1. individual Ni atom on the (0001) surface of Ti: transition-state theory on RPBE with PBEsol's prefactor (remark: the same calculation in r2SCAN+rVV10 missed its lab check on barriers) rate per path of hopping in the easiest direction (25 °C) 7.5e+09 s⁻¹, rate per path of hopping in the easiest direction (100 °C) 2.5e+10 s⁻¹, rate per path of hopping in the easiest direction (250 °C) 9.9e+10 s⁻¹
2. magnesium-doped wurtzite ZnO (50% of cation sites), (0001) film at +2% biaxial strain, one quasi-random Zn24Mg24O48 cell: r2SCAN+rVV10 (remark: not checked against measurements) longitudinal sound speed along c at open circuit 6.51 km/s
3. O-vacancy defect with NH added, near the a-Al2O3/a-InGaZnO4 heterointerface, 0.4 Å into the amorphous Al2O3 from interface 2: r2SCAN meta-GGA (remark: one site in one model; includes a wider rearrangement of the stack; an unsure charge correction; a lower structure may be missing; the passivant doesn't stay bonded at the defect; not checked against measurements) binding energy (positive if bound) relative to a free NH radical (Fermi level at the VBM of amorphous InGaZnO4) 1.25 eV
4. Be + Sn system (two neutral atoms in free space), lowest electronic state found, head-on collision, by centre-of-mass energy: scalar-relativistic Hartree-Fock (remark: not checked against measurements) distance of closest approach (at 1000 eV) 0.3691 Å, distance of closest approach (at 3000 eV) 0.2302 Å
5. aqueous cleavage of the Si-C bond of Si(OH)3-CH=CH2 (a cluster model of a low-k film, as made or after a plasma) by acid hydrolysis with H3O⁺, 3 further explicit waters, etchant at 1 mol/L, direct path with no adduct: ωB97M-V/C-PCM//B3LYP-D4 (remark: this method missed its lab check; probably too high, as the hydronium must stay beside the bond) Gibbs energy of the reactant complex relative to the separated reactants (25 °C) 25.2 kJ/mol, Gibbs energy of the first transition state relative to the separated reactants (H transfer, 25 °C) 136.9 kJ/mol, Gibbs energy of the intermediate relative to the separated reactants (with the bond whole, 25 °C) 88.8 kJ/mol, Gibbs energy of the second transition state relative to the separated reactants (Si-O forms and Si-C breaks, 25 °C) 90.0 kJ/mol, Gibbs energy of the product complex relative to the separated reactants (25 °C) -53.0 kJ/mol
6. splitting of cyclo[C(CH3)(SiCl3)CHCHCHCH] into cyclo[C(CH3)(SiCl2)CHCHCHCH] and atomic chlorine on silicon-terminated PtSi(011) (all species adsorbed, axes b < a < c): harmonic transition-state theory on RPBE//rev-vdW-DF2 log10 of the forward rate constant in s⁻¹ (200 °C) 3.1, log10 of the forward rate constant in s⁻¹ (300 °C) 5.0, log10 of the forward rate constant in s⁻¹ (400 °C) 6.3, log10 of the backward rate constant in s⁻¹ (300 °C, per site at unit coverages) -3.9, log10 of the reaction probability per collision from the gas (300 °C) -11.6
7. amorphous In-Ga-Zn oxide (In:Ga:Zn = 1:3:6), hydroxyl's O at interstitial H (charge -1; with two electrons trapped on metals): HSE06 ΔSCF on r2SCAN geometries (remark: a learned potential made the glass; some sites may ionize in a larger cell; some sites include a lasting rearrangement of the glass; most sites are probably less stable than at charge +1) scatter (1σ) of the core-level O 1s binding-energy shift (over 16 sites) 0.63 eV
8. Si (elemental silicon), Bi–Si complex (Bi_Si–Si_i), charge +1, atom: Si with 6 Si at 2.44 to 3.01 Å and 1 Bi at 2.62 Å, part of the defect: PBEsol ΔSCF on r2SCAN geometries (remark: such values missed their lab check; one k-point can split like atoms by about 0.3 eV; the frozen core may make Si's shifts 10 to 20% too large) core-level Si 2p binding-energy shift (relative to the perfect crystal) 0.67 eV
9. rutile (titanium(IV) oxide), Ag at an interstitial site: r2SCAN meta-GGA (remark: the guest may have taken a host atom's site) Bader charge of the Ag atom (defect charge +2) 1.06 e, Bader charge of the Ag atom (defect charge +1) 0.77 e
10. a-SiO2 with 4.1 surface OH sites per nm², band of the skeletal bend at N bonded to two C and Hf (mixed with the skeletal bend at Hf bonded to two N and two O; 2 modes per cell) at the reacting site after the step O-H* + O-Hf(NEtMe)3* → (O)2Hf(NEtMe)2* + HNEtMe (earlier: Hf(NEtMe)4 binds at O-H and loses NEtMe as HNEtMe), 1.5 nm² cell: rev-vdW-DF2 (remark: such values missed their lab check in r2SCAN+rVV10; one small patch, and a learned potential made the glass; the product may have lower forms) harmonic wavenumber (intensity-weighted mean) 421 cm-1
11. Pca2₁ Hf0.5Zr0.5O2 with 6.25% Y on cation sites, compensated by vacancies on 1.56% of O sites, (111) film at 0% biaxial strain, one quasi-random Hf15Zr15Y2O63 cell, single domain, axis 1 the long one and 3 along the polarization as counted from fluorite: r2SCAN+rVV10 (remark: not checked against measurements) elastic constant C11 375 GPa, elastic constant C22 387 GPa, elastic constant C33 382 GPa, elastic constant C23 128 GPa, elastic constant C13 116 GPa, elastic constant C12 150 GPa
12. In2O3 (amorphous), O atom (bonded to 4 In; 2.89 Å from the defect) at an O vacancy holding one H (charge +1; as H on metal; the missing O was bonded to 3 In; nearest metals In at 1.6 Å, In at 2.2 Å, In at 2.4 Å, In at 3.1 Å and In at 3.8 Å): r2SCAN meta-GGA (remark: such values missed their lab check; a learned potential made the glass; includes a lasting rearrangement of the glass) quadrupole coupling C_Q of ¹⁷O -1.97 MHz, field-gradient asymmetry η 0.20
13. amorphous InGaZnO4 cooled from the melt at 270 K/ps, In atom (bonded to 5 O; to 6 O without the defect; 3.61 Å from the defect) at interstitial H (charge -1; as a hydroxyl; nearest metals Ga at 2.3 Å, Ga at 2.8 Å, In at 3.3 Å, In at 3.3 Å and In at 3.6 Å): LAK on r2SCAN geometries (remark: such values missed their lab check, which had only other elements; a learned potential made the glass; metals trap two of the electrons, and in HSE06 such forms are almost never as stable as charge +1) quadrupole coupling C_Q of ¹¹⁵In 227 MHz
14. a-Al2O3 slab with 7.2 surface OH per nm², reaction [CH3S]* + MoO2Cl2 → Cl* + [CH3S]MoO2Cl at a full inhibitor layer of methanethiol (bound by MeSH + OH* → CH3S* + H2O; 4.5 per nm²), less one molecule per cell,, 1.11 nm² cell: r2SCAN+rVV10 (remark: one patch of a glass that a learned potential made; the slab has a lower form) reacting Mo-S distance at the transition state 2.45 Å, reacting Cl-Al distance at the transition state 2.73 Å, reacting Mo-Cl distance at the transition state 2.54 Å, reacting S-Al distance at the transition state 2.42 Å
15. bare Ru(0001) versus amorphous SiO2 with 4.1 OH per nm², initial uptake of MoCl5 after the inhibitor (dimethylamino)trimethylsilane (100 Pa; a full layer wherever it stays), precursor at 10 Pa: transition-state theory on rev-vdW-DF2//r2SCAN+rVV10 (no better than guessing on published processes) (remark: this method missed its lab check on sticking probabilities; first steps on ideal surfaces, not a film's selectivity; one patch of a glass that a learned potential made; the slab has a lower form; this approach missed its lab check on selectivity; uptake on Ru(0001) may be too high) log10 of the uptake rate on Ru(0001) over that on SiO2 (250 °C) 17.3
16. ordered Hf0.5Zr0.5O2 (Pc), Br interstitial migration, an ordered alloy, path: the lowest for long-range travel along one line, charge +1: HSE06 hybrid DFT (remark: a rival form or path lies close; not checked against measurements) migration volume (positive if pressure raises the barrier) -1.2 Å³, slope of the migration barrier with tensile biaxial strain in the (001) plane 115 meV/%, slope of the migration barrier with tensile strain under uniaxial stress along [100] 33 meV/%
17. gaseous V(OMe)⁺, quartet, cation of: methoxovanadium: ωB97X-D3(BJ) Hirshfeld charge on the V atom 0.97 e, Hirshfeld charge on the methoxo ligand 0.03 e, Hirshfeld spin population on the V atom 3.05, Hirshfeld spin population on the methoxo ligand -0.06
18. clean RuAl(110) surface, surface Ru atom (bonded to 6 Al and 4 Ru, and to 2 Cl and Mo of the adsorbate; 0.4 Å above the adsorbate-free surface's top heavy atom) beside intact adsorbed MoOCl4, coverage 1.00 per nm²: RPBE ΔSCF on r2SCAN+rVV10 geometries (remark: its lab check passed, but had no case like this; its calibration, in a metal, may not carry over; at best metastable, as a reacted form is lower) core-level Ru 3d5/2 binding energy (from the Fermi level, calibrated to one measured line) 279.21 eV
19. clean (111) surface of copper, Cl atom (in ClSi; bonded to Si) of reacted SiCl2 (split into ClSi (on Cu) and Cl (on Cu)), coverage 1.14 per nm²: RPBE ΔSCF on r2SCAN+rVV10 geometries (remark: its lab check passed, but had no case like this; other products may be lower) core-level Cl 2p3/2 binding energy (from the Fermi level, calibrated to one measured line) 199.16 eV
20. rutile germanium(IV) oxide (P4_2/mnm), P incorporated on the Ge sublattice, charge +1, no free-carrier scattering, 1e20 defects/cm³: r2SCAN + T-matrix and Boltzmann transport (remark: this method missed its lab check on dopants that give free carriers) mean phonon-defect scattering rate from the mass change alone (1.5 THz) 0.049 ns⁻¹, mean phonon-defect scattering rate from the mass change alone (2 THz) 0.15 ns⁻¹, mean phonon-defect scattering rate from the mass change alone (3 THz) 0.80 ns⁻¹, mean phonon-defect scattering rate from the mass change alone (4 THz) 3.2 ns⁻¹, mean phonon-defect scattering rate from the mass change alone (6 THz) 25 ns⁻¹, mean phonon-defect scattering rate from the mass change alone (8 THz) 48 ns⁻¹
21. an O vacancy near the interface of monoclinic HfO2(001) on amorphous SiO2, 1.7 Å into the monoclinic HfO2 from interface 2, at a site bonded to 3 Hf, Fermi level at the VBM of monoclinic HfO2, against O2 molecules: HISS (remark: one site in one model; not converged with the cell's size; not checked against measurements) formation energy (charge +2) -2.48 eV
22. ZrSiO4 (zirconium(IV) silicate) (I4_1/amd), vacancy–H complex (Vac_Si–H_i), in its lowest form at each charge: HSE06 hybrid DFT (remark: not checked against measurements) relaxation volume (charge -3, Fermi level at the valence band top) 10.1 Å³, relaxation volume (charge -3, Fermi level at the conduction band bottom) -3.2 Å³, slope of the formation energy with tensile biaxial strain in the (001) plane (charge -3, Fermi level at the valence band top) -120 meV/%, slope of the formation energy with tensile strain under uniaxial stress along [100] (charge -3, Fermi level at the valence band top, minimum over orientations) -69 meV/%, slope of the formation energy with tensile strain under uniaxial stress along [100] (charge -3, Fermi level at the valence band top, maximum over orientations) -46 meV/%
23. gaseous GaMe2(NMe3), name: dimethyl(trimethylamine)gallium: binary-encounter-Bethe (BEB) theory on Hartree-Fock orbitals with an ωB97M-V threshold (remark: not checked against measurements) electron-impact ionization rate coefficient (Maxwellian electrons, kT = 2 eV) 1.7e-15 m³/s, electron-impact ionization rate coefficient (Maxwellian electrons, kT = 3 eV) 7.3e-15 m³/s, electron-impact ionization rate coefficient (Maxwellian electrons, kT = 5 eV) 3.3e-14 m³/s, electron-impact ionization rate coefficient (Maxwellian electrons, kT = 10 eV) 1.5e-13 m³/s
24. surface reaction NH3(ads) + O(ads) → NH2(ads) + OH(ads) on Si-terminated IrSi(011) (lattice parameters b < a < c): RPBE//rev-vdW-DF2 (remark: a lower minimum lies just before the saddle; the saddle is mainly another motion than the bond's breaking; the top lies below the separated reactants or products) activation barrier from the separately adsorbed reactants -0.32 eV